MoN [I4/mmm] by PET-OMAD-S (machine-learned potential) (remark: doubtful: it includes the strain energy of another functional's geometry) → ΔE relative to the NiAs-type structure 273.9 meV atom⁻¹